First-principles data

gas-phase ligand exchange MoO2(acac)2 + SiH3N(CH3)2 → MoO2(N(CH3)2)(acac) + SiH3OC(CH3)(CHC(CH3)(O)), acac: acetylacetonate / transition-state theory with Eckart tunneling on r2SCAN-D4//ωB97X-D3(BJ) (remark: not checked against measurements) / log10 rate constant (cm3 molecule-1 s-1, 100 °C, high-P limit) -27.9 / log10 rate constant (cm3 molecule-1 s-1, 200 °C, high-P limit) -25.7 / log10 rate constant (cm3 molecule-1 s-1, 300 °C, high-P limit) -24.2 / log10 rate constant (cm3 molecule-1 s-1, 400 °C, high-P limit) -23.2